Computed values

- a-In–Ga–Zn–O with cation ratio In:Ga:Zn = 1:1:4, Zn atom (with a share of the trapped electrons; neighbours O at 2.00, 2.07, 2.14 and 2.25 Å; nearest metal In at 2.65 Å; 2.74 Å from the defect) at interstitial H (charge -1; as a hydroxyl; nearest metals Ga at 2.4 Å, Ga at 2.6 Å, Ga at 2.6 Å, Zn at 2.7 Å and Zn at 2.8 Å): r2SCAN meta-GGA (remark: a learned potential made the glass; it may ionize in a larger cell; metals trap two of the electrons, and in HSE06 such forms are almost never as stable as charge +1; includes a lasting rearrangement of the glass) increase in s-electron count within the atomic sphere relative to the same atom without the defect 0.07